## Ni₂BaP₄(211) slab (I4/mmm), no spin
r²SCAN results
surface energy per unit area: 0.65 J/m²

## ZnCdP₄(112) slab (P4₁)
r²SCAN results
remark: may be polar
surface energy per unit area: 0.75 J/m²

## In₁₅Y₁₅SrSiO₄₈ (P1)
HSE results
theoretical band-gap energy: 4.29 eV

## AlAuPt₂ (P4/mbm)
r²SCAN results
net magnetization: 0.00 μB/atom